According to r2SCAN with semicore states, a Ga atom (bonded to 5 O at 1.84 to 2.11 Å) in Ga₂O₃ with an amorphous structure (defect-free, quenched sample 7) (remark: such values missed their lab check; a learned potential made the glass) has a ⁷¹Ga C_Q of -30.8 MHz.
According to LAK on r2SCAN geometries, a Ga atom (bonded to 6 O; to 4 O without the defect; 3.02 Å from the defect) at an O vacancy holding two H (charge +2; as one H on metal and a hydroxyl; the missing O was bonded to 2 In and 1 Ga; nearest metals Ga at 1.9 Å, In at 2.3 Å, In at 2.4 Å, In at 3.4 Å and Ga at 3.5 Å) in amorphous In-Ga oxide (In:Ga = 1:2) (remark: such values missed their lab check; a learned potential made the glass; includes a lasting rearrangement of the glass; the sign means little, as η is near 1) has a ⁷¹Ga C_Q of -11.0 MHz.
According to r2SCAN with semicore states, a Ga atom (bonded to 4 O at 1.83 to 1.89 Å) (the 2nd highest in coupling of 3 such) in amorphous Ga-Zn-O with Ga:Zn = 2:1 (defect-free, quenched sample 7) (remark: such values missed their lab check; a learned potential made the glass) has a ⁷¹Ga C_Q of 13.8 MHz.
At the LAK on r2SCAN geometries level, a Ga atom (bonded to 4 O; 3.30 Å from the defect) at an O vacancy (charge +2; the missing O was bonded to 1 In and 2 Ga; nearest metals Ga at 1.9 Å, In at 2.2 Å, Ga at 2.3 Å, Ga at 3.2 Å and Ga at 3.3 Å) in amorphous In-Ga-O with In:Ga = 1:5 (remark: such values missed their lab check; a learned potential made the glass) shows a ⁷¹Ga C_Q of 11.4 MHz.
According to HSE06 on r2SCAN geometries, a Ga atom (bonded to 5 O; to 4 O without the defect; 2.32 Å from the defect) at interstitial H (charge +1; as a hydroxyl; nearest metals Ga at 2.3 Å, Ga at 2.3 Å, Ga at 2.5 Å, Ga at 3.3 Å and Ga at 3.3 Å) in amorphous Ga-Zn oxide (Ga:Zn = 5:1) (remark: such values missed their lab check; a learned potential made the glass) has a ⁷¹Ga C_Q of 16.2 MHz.
At the LAK on r2SCAN geometries level, a Ga atom (bonded to 4 O at 1.86 to 1.89 Å) in amorphous Ga-Zn-O with Ga:Zn = 1:1 (defect-free, quenched sample 5) (remark: such values missed their lab check; a learned potential made the glass; the sign means little, as η is near 1) shows a ⁷¹Ga C_Q of 12.4 MHz.
According to r2SCAN with semicore states, a Ga atom (bonded to 6 O at 1.92 to 2.26 Å) in amorphous In-Ga-Zn oxide (In:Ga:Zn = 1:4:1) (defect-free, quenched sample 8) (remark: such values missed their lab check; a learned potential made the glass) has a ⁷¹Ga C_Q of 21.4 MHz.